## zinc-blende GaSb (space group F-43m), Ga on Sb's site next to interstitial H, charge -1, Cs but nearly C3v symmetry, atom: the defect's H, with 2 Ga as neighbours
r2SCAN results
Ga–H–Ga bond angle: 177 °